Computed values

| compound | symmetry | functional | remark | energy relative to the C2 order with 71% unlike pairs [meV/atom] |
|---|---|---|---|---|
| Sc2InGaAl2N6 | #1 | PW91 | doubtful: it includes the strain energy of another functional's geometry | -4.756 |